DFT results

Crystal & Case & Functional & Remark & Result \\
\hline
single gas-phase pair of neutral Al and K atoms & CM-frame energies, classical scattering off the repulsive wall of the lowest electronic state found & scalar-relativistic LDA & not checked against measurements & momentum transfer cross-section σ_mt at a collision energy of 100 eV 3.31 Å²; momentum transfer cross-section σ_mt at a collision energy of 300 eV 1.70 Å²; momentum transfer cross-section σ_mt at a collision energy of 1000 eV 0.744 Å²; momentum transfer cross-section σ_mt at a collision energy of 3000 eV 0.314 Å² \\
single gas-phase pair of neutral Ar and I atoms & CM-frame energies, classical scattering off the repulsive wall of the lowest electronic state found & scalar-relativistic LDA & not checked against measurements & momentum transfer cross-section σ_mt at a collision energy of 100 eV 4.88 Å²; momentum transfer cross-section σ_mt at a collision energy of 300 eV 2.88 Å²; momentum transfer cross-section σ_mt at a collision energy of 1000 eV 1.42 Å²; momentum transfer cross-section σ_mt at a collision energy of 3000 eV 0.690 Å² \\
single gas-phase pair of neutral Be and C atoms & CM-frame energies, classical scattering off the repulsive wall of the lowest electronic state found & scalar-relativistic r2SCAN & not checked against measurements & momentum transfer cross-section σ_mt at a collision energy of 100 eV 0.904 Å²; momentum transfer cross-section σ_mt at a collision energy of 300 eV 0.384 Å²; momentum transfer cross-section σ_mt at a collision energy of 1000 eV 0.130 Å²; momentum transfer cross-section σ_mt at a collision energy of 3000 eV 0.0365 Å² \\
single gas-phase pair of neutral Cr and Rh atoms & CM-frame energies, classical scattering off the repulsive wall of the lowest electronic state found & scalar-relativistic LDA & not checked against measurements & momentum transfer cross-section σ_mt at a collision energy of 100 eV 3.61 Å²; momentum transfer cross-section σ_mt at a collision energy of 300 eV 2.36 Å²; momentum transfer cross-section σ_mt at a collision energy of 1000 eV 1.36 Å²; momentum transfer cross-section σ_mt at a collision energy of 3000 eV 0.714 Å² \\
an isolated pair of neutral Na and Ti atoms & lowest electronic state found, classical scattering by the repulsive part of the potential, by centre-of-mass energy & scalar-relativistic MP2 & not checked against measurements; less sure, as one determinant describes the pair poorly & momentum transfer cross-section σ_mt at a collision energy of 100 eV 2.89 Å²; momentum transfer cross-section σ_mt at a collision energy of 300 eV 1.49 Å²; momentum transfer cross-section σ_mt at a collision energy of 1000 eV 0.689 Å²; momentum transfer cross-section σ_mt at a collision energy of 3000 eV 0.299 Å² \\
an isolated pair of neutral He and Pb atoms & lowest electronic state found, classical scattering by the repulsive part of the potential, by centre-of-mass energy & scalar-relativistic PBE0 & not checked against measurements & momentum transfer cross-section σ_mt at a collision energy of 100 eV 1.97 Å²; momentum transfer cross-section σ_mt at a collision energy of 300 eV 1.01 Å²; momentum transfer cross-section σ_mt at a collision energy of 1000 eV 0.429 Å²; momentum transfer cross-section σ_mt at a collision energy of 3000 eV 0.170 Å² \\
single gas-phase pair of neutral Os and Pb atoms & CM-frame energies, classical scattering off the repulsive wall of the lowest electronic state found & scalar-relativistic r2SCAN & not checked against measurements & momentum transfer cross-section σ_mt at a collision energy of 100 eV 6.00 Å²; momentum transfer cross-section σ_mt at a collision energy of 300 eV 3.98 Å²; momentum transfer cross-section σ_mt at a collision energy of 1000 eV 2.34 Å²; momentum transfer cross-section σ_mt at a collision energy of 3000 eV 1.36 Å² \\
an isolated pair of neutral Cl and Te atoms & lowest electronic state found, classical scattering by the repulsive part of the potential, by centre-of-mass energy & scalar-relativistic LDA & not checked against measurements & momentum transfer cross-section σ_mt at a collision energy of 100 eV 4.53 Å²; momentum transfer cross-section σ_mt at a collision energy of 300 eV 2.70 Å²; momentum transfer cross-section σ_mt at a collision energy of 1000 eV 1.37 Å²; momentum transfer cross-section σ_mt at a collision energy of 3000 eV 0.664 Å² \\
an isolated pair of neutral Zn and Os atoms & lowest electronic state found, classical scattering by the repulsive part of the potential, by centre-of-mass energy & scalar-relativistic ωB97M-V & not checked against measurements & momentum transfer cross-section σ_mt at a collision energy of 100 eV 4.41 Å²; momentum transfer cross-section σ_mt at a collision energy of 300 eV 2.83 Å²; momentum transfer cross-section σ_mt at a collision energy of 1000 eV 1.63 Å²; momentum transfer cross-section σ_mt at a collision energy of 3000 eV 0.923 Å² \\
single gas-phase pair of neutral Ba and Ta atoms & CM-frame energies, classical scattering off the repulsive wall of the lowest electronic state found & scalar-relativistic PBE0 & not checked against measurements & momentum transfer cross-section σ_mt at a collision energy of 100 eV 5.81 Å²; momentum transfer cross-section σ_mt at a collision energy of 300 eV 3.76 Å²; momentum transfer cross-section σ_mt at a collision energy of 1000 eV 2.15 Å²; momentum transfer cross-section σ_mt at a collision energy of 3000 eV 1.21 Å² \\
an isolated pair of neutral Ni and Br atoms & lowest electronic state found, classical scattering by the repulsive part of the potential, by centre-of-mass energy & scalar-relativistic MP2 & not checked against measurements & momentum transfer cross-section σ_mt at a collision energy of 100 eV 3.60 Å²; momentum transfer cross-section σ_mt at a collision energy of 300 eV 2.32 Å²; momentum transfer cross-section σ_mt at a collision energy of 1000 eV 1.30 Å² \\
single gas-phase pair of neutral C and P atoms & CM-frame energies, classical scattering off the repulsive wall of the lowest electronic state found & scalar-relativistic CCSD(T) & not checked against measurements & momentum transfer cross-section σ_mt at a collision energy of 100 eV 1.92 Å²; momentum transfer cross-section σ_mt at a collision energy of 300 eV 0.954 Å²; momentum transfer cross-section σ_mt at a collision energy of 1000 eV 0.392 Å²; momentum transfer cross-section σ_mt at a collision energy of 3000 eV 0.145 Å² \\
single gas-phase pair of neutral P and Rb atoms & CM-frame energies, classical scattering off the repulsive wall of the lowest electronic state found & scalar-relativistic Hartree-Fock & not checked against measurements & momentum transfer cross-section σ_mt at a collision energy of 100 eV 4.10 Å²; momentum transfer cross-section σ_mt at a collision energy of 300 eV 2.33 Å²; momentum transfer cross-section σ_mt at a collision energy of 1000 eV 1.10 Å²; momentum transfer cross-section σ_mt at a collision energy of 3000 eV 0.514 Å² \\
single gas-phase pair of neutral Sr and La atoms & CM-frame energies, classical scattering off the repulsive wall of the lowest electronic state found & scalar-relativistic ωB97M-V & not checked against measurements & momentum transfer cross-section σ_mt at a collision energy of 100 eV 5.88 Å²; momentum transfer cross-section σ_mt at a collision energy of 300 eV 3.58 Å²; momentum transfer cross-section σ_mt at a collision energy of 1000 eV 1.90 Å²; momentum transfer cross-section σ_mt at a collision energy of 3000 eV 1.01 Å² \\
single gas-phase pair of neutral Mn and Sb atoms & CM-frame energies, classical scattering off the repulsive wall of the lowest electronic state found & scalar-relativistic Hartree-Fock & not checked against measurements & momentum transfer cross-section σ_mt at a collision energy of 100 eV 4.72 Å²; momentum transfer cross-section σ_mt at a collision energy of 300 eV 2.87 Å²; momentum transfer cross-section σ_mt at a collision energy of 1000 eV 1.48 Å²; momentum transfer cross-section σ_mt at a collision energy of 3000 eV 0.779 Å² \\
single gas-phase pair of neutral N and Pb atoms & CM-frame energies, classical scattering off the repulsive wall of the lowest electronic state found & scalar-relativistic PBE0 & not checked against measurements & momentum transfer cross-section σ_mt at a collision energy of 100 eV 3.19 Å²; momentum transfer cross-section σ_mt at a collision energy of 300 eV 1.90 Å²; momentum transfer cross-section σ_mt at a collision energy of 1000 eV 0.960 Å²; momentum transfer cross-section σ_mt at a collision energy of 3000 eV 0.453 Å² \\